First-principles data

Crystal  Space group  System  Method  Remark  Result
the gas-phase dissociative electron attachment e⁻ + Pt(OH) → Pt + OH⁻  -  -  PBE0-D3(BJ)//ωB97X-D3(BJ)  not checked against measurements; a ground state's spin is unsure  reaction threshold energy from thermochemistry at 0 K 1.38 eV
glassy InGaZnO4  -  In atom (with a share of the trapped electrons; neighbours O at 2.12, 2.14, 2.27 and 2.44 Å; nearest metal In at 2.81 Å; 1.73 Å from the defect) at an O vacancy (charge 0; the missing O was bonded to 2 In and 1 Zn; nearest metals In at 1.7 Å, In at 2.0 Å, Zn at 2.6 Å, Ga at 3.4 Å and Ga at 3.7 Å)  HSE06 ΔSCF on r2SCAN geometries  not checked against measurements; a learned potential made the glass  ΔE_B(In 3d) with respect to the pristine-film In average -0.23 eV
the gas-phase dissociation LaOBr → LaO + Br  -  -  CCSD(T)//ωB97X-D3(BJ)  not checked against measurements  bond dissociation energy at 0 K 4.19 eV
the gas-phase dissociative electron attachment e⁻ + AcOnBu → CH3CH2CH2CH2OCO + CH3⁻  -  parent molecule: butyl acetate  B2GP-PLYP-D3(BJ)//ωB97X-D3(BJ)  not checked against measurements  reaction threshold energy from thermochemistry at 0 K 3.95 eV
bare hexagonal La2O3(0001)  -  top La atom (originally bonded to 6 O) carrying 1 HCOO (the surface has 1 H on its O atoms), 1.20 nm² cell  r2SCAN+rVV10  -  Bader charge q of the lanthanum atom 2.11 e; total Bader charge of the ligands -0.83 e; La atom outward displacement 0.07 angstrom; shortest La–surface bond length 2.32 angstrom; number of bonds anchoring the lanthanum atom to the surface that remain 6
NH3 + I → NH2 + HI reaction with all species adsorbed on Hf/N-terminated HfN(100)  -  -  harmonic transition-state theory on rev-vdW-DF2  this method missed its lab check on barriers; the program warned about an electronic state; a lower path, on which other bonds change too, may exist; freeing the products takes more than this barrier; a lower minimum lies just before the saddle; probably too high; only an estimate, as no saddle converged; a reactant or product has no intact minimum  log10(k_f/s⁻¹) at 200 °C, per site at unit coverages -6.7; log10(k_f/s⁻¹) at 300 °C, per site at unit coverages -3.3; log10(k_f/s⁻¹) at 400 °C, per site at unit coverages -0.8
α-cristobalite SiO2(101) with 4.9 single silanols per nm²  -  surface O atom (bonded to Si, and to Si of the adsorbate; level with the adsorbate-free surface's top heavy atom) beside the adsorbed product of the step O-H* + SiH2I2 → O-SiH2I* + HI, coverage 0.61 per nm²  PBEsol ΔSCF on r2SCAN+rVV10 geometries  its lab check passed, but had no case like this; the product may have lower forms  BE(O 1s) relative to E_vac of the surface prior to adsorption (single-line experimental calibration) 538.05 eV; O 1s CLS relative to the substrate component 0.10 eV
CH2NC* dissociation to CH2* + CN* on CoSi2(111)-Si  -  -  harmonic transition-state theory on r2SCAN+rVV10//rev-vdW-DF2  the same calculation in rev-vdW-DF2 missed its lab check on barriers  log10 k_fwd (s⁻¹) at 200 °C 2.9; log10 k_fwd (s⁻¹) at 300 °C 4.8; log10 k_fwd (s⁻¹) at 400 °C 6.1; log10 of the site-normalized backward rate constant in s⁻¹ at unit coverages, 300 °C 1.0
the gas-phase abstraction ZrF4 + CH3 → ZrF3 + CH3F  -  -  ωB97X-D3(BJ)  -  Hirshfeld charge of Zr in the first product 0.85 e; C–F internuclear separation for the new bond in the second-listed product 1.39 angstrom; Mayer's bond order for the new carbon-fluorine bond in the second-listed product 0.86; net charge on C in the second product from Hirshfeld population analysis -0.01 e
gas-phase negative ion formation via e⁻ + InOI → InI⁻ + O  -  -  B2GP-PLYP-D3(BJ)//ωB97X-D3(BJ)  not checked against measurements  reaction threshold energy from thermochemistry at 0 K 1.74 eV
ceria (CeO2)  Fm-3m  Ce-site Al (Al_Ce), in the growth that favours it most, with chemical potentials relative to the elements of -6.62 eV for Al and -8.97 eV for Ce  r2SCAN with HSE06 band edges  not checked against measurements  charge-state +3 formation energy (E_F at the VB maximum) 0.26 eV; charge-state +2 formation energy (E_F at the VB maximum) 0.89 eV; charge-state +1 formation energy (E_F at the VB maximum) 1.94 eV; charge-state 0 formation energy (E_F at the VB maximum) 4.16 eV; charge-state -1 formation energy (E_F at the VB maximum) 5.12 eV; defect formation energy E^f for a mid-gap Fermi level 3.31 eV
unmodified copper (100)  -  ordered monolayer of the carboxylic acid C3H6O2 (R-COOH → RCOO* + ½ H2, R = ethyl), 5.26 molecules per nm², 2 per cell  optB88-vdW on rev-vdW-DF2 geometries  not checked against measurements; noisy by about 0.05 eV  work function of the bare surface 4.83 eV